crystal & symmetry & case & theory & result \\
\hline
Bi2Sr3O8 & R-3m & - & PET-OMAD-S (machine-learned potential) & lowest optical phonon at the zone centre (negative if imaginary) -131.6 cm⁻¹ \\
Pb2SrTe3 & P-3m1 & - & PBEsol & lowest optical phonon at the zone centre (negative if imaginary) 46.12 cm⁻¹ \\
B3N2P & I-4m2 & +1.5% uniaxial strain parallel to [100] & PBEsol & lowest optical phonon at the zone centre (negative if imaginary) 346.3 cm⁻¹; mean lattice thermal conductivity at 300 K 172.0 W/(m K); lattice thermal conductivity across the c axis at 300 K 196.6 W/(m K); mean lattice thermal conductivity at 300 K with a single isotope of each element 188.2 W/(m K) \\
Mg2SrSe3 & Immm & - & r2SCAN+D3(BJ) & lowest optical phonon at the zone centre (negative if imaginary) -40.61 cm⁻¹; mean electronic relative permittivity 5.550; long-wavelength refractive index (mean over directions) 2.356 \\
MnSb2 & Pnnm & - & PBEsol & lowest optical phonon at the zone centre (negative if imaginary) 78.18 cm⁻¹ \\
Zn3BeTe4 & P-43m & - & PBEsol & lowest optical phonon at the zone centre (negative if imaginary) 59.21 cm⁻¹; mean electronic relative permittivity 8.605; long-wavelength refractive index (mean over directions) 2.933; birefringence (extraordinary less ordinary index) 0.000 \\
Heusler Co2MnGa & Fm-3m & +1.6% uniaxial strain along [110] & PBEsol & lowest optical phonon at the zone centre (negative if imaginary) 223.1 cm⁻¹ \\
Hg3Pt2Sr & P6/mmm & +2.25% shear deformation between [0001] and [11-20] & r²SCAN & lowest optical phonon at the zone centre (negative if imaginary) 10.18 cm⁻¹ \\
ε-SnAg3 & - & under biaxial strain of -1% in the (001) plane & MACE-MPA-0 (machine-learned potential) & lowest optical phonon at the zone centre (negative if imaginary) 50.94 cm⁻¹ \\
rock-salt scandium(III) nitride & - & (110)-plane biaxial strain: +3%, cell clamped out of plane & PBEsol & lowest optical phonon at the zone centre (negative if imaginary) 209.6 cm⁻¹ \\
Al2Cs2Sb2S & C2/m & - & PET-OMAD-S (machine-learned potential) & lowest optical phonon at the zone centre (negative if imaginary) 38.36 cm⁻¹ \\
NaMg2AlS4 & I-42m & +1.2% biaxial strain in the (100) plane & r2SCAN+D3(BJ) & lowest optical phonon at the zone centre (negative if imaginary) 115.0 cm⁻¹; mean electronic relative permittivity 3.748; long-wavelength refractive index (mean over directions) 1.936 \\
wurtzite beryllium monosulfide & - & under biaxial strain of +0.75% in the (11-20) plane & r²SCAN & lowest optical phonon at the zone centre (negative if imaginary) 166.0 cm⁻¹ \\
ZnCd2Te3 & Imm2 & - & PBEsol & lowest optical phonon at the zone centre (negative if imaginary) 36.21 cm⁻¹; mean lattice thermal conductivity at 300 K 5.362 W/(m K); mean lattice thermal conductivity at 300 K with a single isotope of each element 5.462 W/(m K) \\
Ca2Ga2S5 & P-3m1 & - & rVV10 & lowest optical phonon at the zone centre (negative if imaginary) 40.64 cm⁻¹ \\
cubic AlNaCs2F6 & Fm-3m & under biaxial strain of -2% in the (001) plane & PBEsol & lowest optical phonon at the zone centre (negative if imaginary) 80.40 cm⁻¹ \\
TaMoSi4C6 & P3m1 & - & r²SCAN & lowest optical phonon at the zone centre (negative if imaginary) 54.78 cm⁻¹ \\
AgLa5 & P4/mmm & (110)-plane biaxial strain: +3%, cell clamped out of plane & HSE12s & lowest optical phonon at the zone centre (negative if imaginary) 39.08 cm⁻¹ \\
SnGaAgO4 & I-4 & - & r²SCAN & lowest optical phonon at the zone centre (negative if imaginary) 52.41 cm⁻¹ \\
AlCuRh2 & Fm-3m & - & PET-OMat-S (machine-learned potential) & lowest optical phonon at the zone centre (negative if imaginary) 168.5 cm⁻¹ \\
AlGa4N2As3 & R3m & - & PBEsol & lowest optical phonon at the zone centre (negative if imaginary) 44.92 cm⁻¹ \\
Heusler Co2FeGe & - & - & PET-OMat-S (machine-learned potential) & lowest optical phonon at the zone centre (negative if imaginary) 194.0 cm⁻¹ \\
ZnTl2SnAs4 & I-42m & - & MACE-MPA-0 (machine-learned potential) & lowest optical phonon at the zone centre (negative if imaginary) 37.51 cm⁻¹ \\
BiLaSr2O6 & R-3 & lattice parameters set to Ca2LaBiO6 values & HISS & lowest optical phonon at the zone centre (negative if imaginary) 68.63 cm⁻¹ \\